lead hafnium oxide (Ima2) (shear strain of +4.5% between the [001] and [010] directions) was studied in DFT-PBEsol, where its mh* (harmonic average over directions) equals 1.345 m_e, its strain energy Es equals 4.423 meV atom⁻¹ and its shear stress component equals 2.090 GPa.
Within DFT-r2SCAN, Bi3SbO2S4 (Cm) (P = 6 GPa) is found to have an electron band mass of 0.26 m_e.
Cr2TaNbC4 (P2/m) was studied in DFT (LDA), where its DOS within ~0.4 eV of EF equals 0.669 states/eV per atom, its spin polarisation near the Fermi level equals 33.67 % and its maximum local spin moment equals 1.543 Bohr magnetons.
IrPbTe4 (P2/m) was studied in OFR2, where its DOS within ~0.2 eV of EF equals 0.457 states/eV per atom.
Within DFT-PBEsol, Co2In3 (P-3m1) is found to have a lowest optical-branch frequency at the BZ center (negative for an imaginary mode) of 115.2 1/cm.
CoRu5Sn6 (C2/m) was studied in DFT-r2SCAN, where its atomic volume equals 19.4 Å³/atom.
MgV2P2O10 (C2/m) ([010] axis strained uniaxially by -1%) was studied in PET-OMat-S (machine-learned potential), where its strain energy Es equals 0.923 meV atom⁻¹ and its applied uniaxial stress (σ > 0 for tension) equals -2.490 GPa.
Within DFT-PBEsol, MgCu2SiSe4 (I-42m) is found to have a C13 of 56.62 GPa, a C33 of 82.35 GPa, a C44 of 32.67 GPa, an isotropic Poisson ratio (VRH) of 0.343, a longitudinal sound speed in the polycrystalline material of 4.582 km/s and a S-wave velocity of the polycrystalline material of 2.239 km/s.